Sb4Ga4P5As3 (space group #8) / PBE+D4 (remark: doubtful: it includes the strain energy of another functional's geometry) / ΔHf 0.06 eV/atom
MnTaO2S2 (space group #6), under 8 GPa / PBEsol / DOS near EF (about ±0.2 eV) 0.467 states/eV per atom / spin polarisation near the Fermi level -4.52 % / largest local spin magnetic moment μ_spin 2.833 μ_B
LiPd4AuAl2 (space group #166) / PBE (remark: doubtful: it includes the strain energy of another functional's geometry) / ΔHf -0.66 eV/atom
EuFe2PAs (space group #107), -2.4% uniaxial deformation along [100], cell otherwise fixed / r2SCAN+rVV10 (remark: doubtful) / DOS near EF (about ±0.2 eV) 0.826 states/eV per atom / spin polarisation near the Fermi level 28.31 %
Sb3TeSe2 (space group P-3m1) / HSE06 (remark: doubtful: the gap is so narrow that the bands may be crossed or inverted) / calculated direct band gap 0.107 eV
Ga3N2P (space group #156), under biaxial strain of -2% in the (0001) plane / PBEsol / out-of-plane strain normal to (0001) 1.097 %
stannite Cu2ZnGeSe4 / r2SCAN / modulus of rigidity (Hill average) 30.12 GPa / E_VRH 78.74 GPa / C11 92.94 GPa / C12 55.32 GPa / C13 55.77 GPa / C33 92.84 GPa
Y2TaNbO8 (space group #71) / MACE-MPA-0 (machine-learned potential) / lowest zone-center optical phonon frequency (negative if imaginary) -171.6 cm-1